intermetallic Zr2Zn2Al [Cmmm] by DFT-r2SCAN -> volume 17.8 Å³/atom